Simulation summary

ωB97M-V/C-PCM//B3LYP-D4 gives the aqueous reaction of HF with Si(NH2)3–NH2 (a molecular model of silicon nitride) to cleave the Si–N linkage (with 4 extra explicit water molecules and 1 M etchant, via an associative route) (remark: this method missed its lab check; ωB97M-V's Si-N barriers are far below those from measured etch rates) a ΔG‡(25 °C, largest rise from reactants or any earlier minimum) of 23.1 kJ mol⁻¹ and a log10 of the pseudo-first-order Eyring rate constant per bond in s⁻¹ at 25 °C and 1 mol/L etchant of 8.7. rev-vdW-DF2//r²SCAN+rVV10 predicts that the reaction Cd* + 2 F* + 2 NH3(g) → Cd vacancy + CdF2(NH3)2(g) at a top Cd atom (originally bonded to 7 F) on CdF2 (111) surface (surface unit cell of 1.50 nm²) (remark: not checked against measurements) has an overall reaction energy, normalized per atom removed of 2.41 eV. r²SCAN ΔSCF on r²SCAN+rVV10 geometries predicts that a surface Ge atom (bonded to 2 Cl, Si and Ge; 2.1 Å below the adsorbate-free surface's top heavy atom) beside intact adsorbed O2 on Si0.5Ge0.5(100)-(2×1) slab whose dimer atoms each carry one Cl (areal coverage of 0.82 per square nanometer) (remark: one random arrangement of the alloy; a 3p hole stands in for the 3d one; at best metastable, as a reacted form is lower; a bond of the surface opens) has an initial-state term of ΔEB(Ge 3d5/2) relative to the substrate line of 1.50 eV. r²SCAN+rVV10 predicts that a coherent, periodic (001) multilayer of perovskite-phase SrTiO3 and CaTiO3 (period of 1 + 3 cation planes, relaxed to zero stress) (remark: not checked against measurements) has an energy with respect to 0.25 SrTiO3 + 0.75 CaTiO3 in their perovskite phases of 40.8 meV per formula unit.